MACE-MPA-0+D3(BJ) (machine-learned potential) predicts that YCr2AlO6 (R3) has a lowest zone-centre optic mode frequency (negative when imaginary) of 160.3 cm-1. hybrid DFT (HSE06) gives AuAg (P2₁/m) a polycrystalline shear wave velocity of 1.450 km s⁻¹ and a θD^el of 187.2 K.